{"formula": "FeNi2B3", "sg": "C2/m", "xc": "MACE-MPA-0 (machine-learned potential)", "remark": "without LO-TO splitting", "highest optical phonon frequency at Γ [cm^-1]": 700}